KCeCuTe3 (Cmcm) / HSE06 / computed direct band gap 1.37 eV / computed fundamental gap including spin–orbit effects 0.96 eV / computed minimum vertical band gap in the presence of SOC 1.16 eV